According to transition-state theory on HSE06-D3(BJ) on r2SCAN+rVV10 geometries, a single O atom on a freestanding 1H-WSe<sub>2</sub> monolayer with one Se vacancy in the top surface (remark: not checked against measurements; a lower site may be missing; the highest hop lies on one face, not in the crossing; rough, by a factor of ten or more; no tunnelling) has a log10 of the rate of crossing the barrier through the sheet in s⁻¹, from where it lands from above, 25 °C of -98.1 and a log10 of the rate of crossing the barrier through the sheet in s⁻¹, from where it lands from above, 400 °C of -35.8. According to transition-state theory on r2SCAN+rVV10, a single C atom on a freestanding 1H-MoS<sub>2</sub> monolayer with one S vacancy in the top surface (remark: not checked against measurements; bonds of the sheet break open; new bonds form within the sheet; a lower site may be missing; only between two bound sites, not for getting free; rough, by a factor of ten or more; no tunnelling) has a log10 of the rate of crossing the barrier through the sheet in s⁻¹, from where it lands from above, 25 °C of -61.5, a log10 of the prefactor for crossing the barrier through the sheet in s⁻¹ (from where it lands from above, 25 °C) of 13.2, a log10 of the rate of crossing the barrier through the sheet in s⁻¹, from where it lands from above, 400 °C of -20.0 and a log10 of the prefactor for crossing the barrier through the sheet in s⁻¹ (from where it lands from above, 400 °C) of 13.1.